Simulation summary

formula  symmetry  case  theory  result
CuMgCa2Sb4  P-4m2  wavelength: 633, thickness: 10  PBEsol  smallest eigenvalue of the plasma frequency tensor 1.49 eV; second-highest principal plasma energy divided by the highest 1; reflectance at 633 nm 40 %; plasmonic quality factor −ε_1/ε_2 at 633 nm 0.00; lightness L* 66; color coordinate a* 9
Heusler Zn2AuCu  Fm-3m  -  r2SCAN  calculated band gap E_g 0.00 eV